Relaxed structures from a DFT study of these cases:
- rutile TiO2 with 1 Gd for Ti and 1 F for O in 16 formula units; lowest arrangement found, stress-free
- anatase TiO2 with 1 Gd for Ti and 1 F for O in 16 formula units; lowest arrangement found, stress-free
- α-PbO2-type TiO2 with 1 Gd for Ti and 1 F for O in 16 formula units; lowest arrangement found, stress-free

They can include metastable forms, forms that only their symmetry keeps from distorting, and reference structures, such as a clean host or a free molecule. Many lattices were held, and may come from another functional. Learned potentials proposed many of the starting structures, and made any amorphous part.

A crystal, started in the columbite structure (1 F, 1 Gd, 31 O and 15 Ti atoms), loosely relaxed in r2SCAN+rVV10 with the lattice free:
48
Lattice="4.602 5.5194 0.0317 4.5844 -5.5049 0.045 -0.0827 0.012 -9.8652" pbc="T T T"
O 3.462 -0.613 -9.468
O 3.211 2.102 -9.483
O 3.219 -3.41 -9.429
O 8.013 -0.673 -9.416
Ti 6.625 -1.74 -8.795
Ti 4.515 -4.532 -8.614
Ti 2.246 -1.767 -8.638
Ti 4.469 1.051 -8.573
O 1.068 -0.547 -7.986
O 5.679 -3.379 -7.767
O 5.542 -0.607 -7.794
O 5.671 2.231 -7.638
F 3.091 3.272 -7.233
O 3.273 -2.057 -6.976
O 3.463 0.68 -6.98
O 8.041 0.7 -7.003
Ti 4.538 -0.956 -6.138
Ti 2.118 1.74 -6.138
Ti 6.9 1.812 -6.088
Gd 4.557 4.356 -6.122
O 5.838 -2.078 -5.342
O 5.624 0.64 -5.313
O 1.062 0.641 -5.246
O 6.033 3.251 -5.083
O 3.391 2.212 -4.665
O 3.436 -3.425 -4.493
O 3.549 -0.613 -4.512
O 8.003 -0.554 -4.264
Ti 4.625 1.045 -3.734
Ti 4.515 -4.558 -3.567
Ti 2.353 -1.776 -3.622
Ti 6.841 -1.781 -3.617
O 5.848 -3.423 -2.828
O 1.039 -0.692 -2.832
O 5.595 -0.63 -2.837
O 5.847 2.065 -2.779
O 3.532 0.645 -2.102
O 3.332 3.386 -2.058
O 3.361 -2.132 -2.001
O 8.131 0.654 -1.927
Ti 4.507 -0.887 -1.258
Ti 2.264 1.744 -1.27
Ti 4.585 4.496 -1.203
Ti 6.861 1.776 -1.127
O 1.019 0.647 -0.458
O 5.767 -2.118 -0.44
O 5.835 3.393 -0.354
O 5.623 0.652 -0.321

A crystal, started in the columbite structure (1 F, 1 Gd, 31 O and 15 Ti atoms), loosely relaxed in LDA with the lattice free:
48
Lattice="4.5675 5.4549 0.0364 4.5547 -5.4445 0.0462 -0.0892 0.009 -9.7777" pbc="T T T"
O 3.434 -0.609 -9.375
O 3.174 2.075 -9.395
O 3.188 -3.379 -9.338
O 7.954 -0.669 -9.32
Ti 6.57 -1.733 -8.715
Ti 2.225 -1.764 -8.553
Ti 4.478 -4.495 -8.535
Ti 4.434 1.03 -8.496
O 1.053 -0.541 -7.913
O 5.641 -3.339 -7.696
O 5.49 -0.602 -7.725
O 5.627 2.202 -7.56
F 3.059 3.232 -7.17
O 3.243 -2.039 -6.91
O 3.436 0.666 -6.912
O 7.986 0.68 -6.931
Ti 4.505 -0.944 -6.079
Ti 2.097 1.719 -6.091
Gd 4.515 4.296 -6.061
Ti 6.853 1.793 -6.023
O 5.794 -2.06 -5.292
O 5.576 0.625 -5.269
O 1.044 0.626 -5.196
O 5.985 3.21 -5.028
O 3.362 2.191 -4.634
O 3.406 -3.383 -4.451
O 3.522 -0.602 -4.466
O 7.948 -0.549 -4.218
Ti 4.588 1.033 -3.702
Ti 2.339 -1.761 -3.58
Ti 6.787 -1.777 -3.585
Ti 4.486 -4.518 -3.536
O 5.811 -3.389 -2.805
O 1.028 -0.684 -2.805
O 5.549 -0.623 -2.819
O 5.81 2.039 -2.749
O 3.511 0.641 -2.086
O 3.333 -2.112 -1.971
O 3.301 3.347 -2.039
O 8.078 0.64 -1.897
Ti 2.248 1.73 -1.257
Ti 4.482 -0.864 -1.241
Ti 4.55 4.448 -1.184
Ti 6.819 1.763 -1.115
O 1.005 0.636 -0.455
O 5.729 -2.1 -0.446
O 5.578 0.64 -0.318
O 5.795 3.353 -0.34
